CoCl2·2H2O in C2/m
functional: r²SCAN+U+rVV10
electric field gradient Vzz at Co: -12.2 ×10²¹ V/m²
electric field gradient asymmetry η at the cobalt nucleus: 0.28
Co quadrupolar coupling constant CQ (absolute value): 124 MHz
highest NQR transition frequency for Co: 26.3 MHz
electric field gradient Vzz at O: -15.9 ×10²¹ V/m²
electric field gradient asymmetry η at the oxygen nucleus: 0.57

Cu2La4N in C2/m
functional: r2SCAN meta-GGA
electric field gradient Vzz at Cu: -4.64 ×10²¹ V/m²
electric field gradient asymmetry η at the copper nucleus: 0.37
Cu quadrupolar coupling constant CQ (absolute value): 24.7 MHz
highest NQR transition frequency for Cu: 12.6 MHz
electric field gradient Vzz at N: -0.36 ×10²¹ V/m²
electric field gradient asymmetry η at the nitrogen nucleus: 0.29

VPbCsSe4 in P2_1/m
functional: r²SCAN+rVV10
electric field gradient Vzz at Cs: 3.68 ×10²¹ V/m²
electric field gradient asymmetry η at the cesium nucleus: 0.36
Cs quadrupolar coupling constant CQ (absolute value): 0.305 MHz
highest NQR transition frequency for Cs: 0.065 MHz
electric field gradient Vzz at Pb: 18.5 ×10²¹ V/m²
electric field gradient asymmetry η at the lead nucleus: 0.69

Cu3YSe3 in R-3
functional: r2SCAN meta-GGA
electric field gradient Vzz at Y: 0.45 ×10²¹ V/m²
electric field gradient asymmetry η at the yttrium nucleus: 0.00
electric field gradient Vzz at Cu: -1.02 ×10²¹ V/m²
electric field gradient asymmetry η at the copper nucleus: 0.36
Cu quadrupolar coupling constant CQ (absolute value): 5.42 MHz
highest NQR transition frequency for Cu: 2.77 MHz